Calculated properties

Compound, Space group, Method, Result
Zr8Mo4O15(O2)(PO4)8, #1, r²SCAN+U, calculated smallest direct gap 3.50 eV
LiLuP2Se6, #163, r²SCAN+rVV10, volume 25 Å³/atom
NaVI3, R-3, r²SCAN, calculated bandgap energy 2.1 eV
BaMnAsH, P4/nmm, r²SCAN, magnetic moment 0.0 μ_B/atom